Calculated properties

Task: estimate the revTPSS result for CuGaS<sub>2</sub> in #166.
Answer: average electron effective mass 0.31 mₑ
Measurements on CuGaS2 (I-42d) find an electron mass of 0.13 m_e (phase-shift-difference).

Q: What does DFT-LDA give for H3PO4 in Cm?
A: The average electron effective mass is 0.49 mₑ.

Q: What does r2SCAN meta-GGA give for Cs3K2AuAs2 in R-3m?
A: The average electron effective mass is 0.23 mₑ.

Task: estimate the PBEsol+SOC result for zincblende Si<sub>0.5</sub>Sn<sub>0.5</sub> ((111) biaxial strain, ε = -0.75%).
Answer: average electron effective mass 0.13 mₑ

Q: What does GAM give for NiN<sub>4</sub>H<sub>6</sub>O<sub>4</sub> in #12 (at 6 GPa)?
A: The average electron effective mass is 1.40 mₑ.

Task: estimate the optB88-vdW result for C<sub>7</sub>H<sub>5</sub>Bi in #7.
Answer: average electron effective mass 0.73 mₑ

Task: estimate the r2SCAN meta-GGA result for Tl<sub>2</sub>CaSe<sub>2</sub>O<sub>8</sub> in #166 (remark: doubtful: two programs disagree under PBEsol).
Answer: average electron effective mass 0.73 mₑ

Q: What does rMS-RPBEl give for Ac<sub>2</sub>SiI<sub>2</sub> in #164 ((0001) biaxial strain, ε = +1%)?
A: The average electron effective mass is 0.36 mₑ.

Q: What does GGA-PBEsol give for AgSr<sub>2</sub>O<sub>2</sub>Cl in #166?
A: The average electron effective mass is 0.62 mₑ.

Task: estimate the r2SCAN+D3(BJ)-ATM result for C<sub>8</sub>H<sub>10</sub>P<sub>2</sub> in #14 (at 1 GPa) (remark: doubtful).
Answer: average electron effective mass 1.66 mₑ

Q: What does r2SCAN+D3(BJ) give for C<sub>12</sub>H<sub>10</sub>Cl<sub>2</sub>ZnN<sub>2</sub>O<sub>4</sub> in #2 (in the C<sub>12</sub>H<sub>10</sub>Cl<sub>2</sub>HgN<sub>2</sub>O<sub>4</sub> lattice) (remark: doubtful)?
A: The average electron effective mass is 5.49 mₑ.

Q: What does r2SCAN+D3(BJ) give for copper(I) dicyanamide in #63 (uniaxial [001] strain of +2%)?
A: The average electron effective mass is 0.36 mₑ.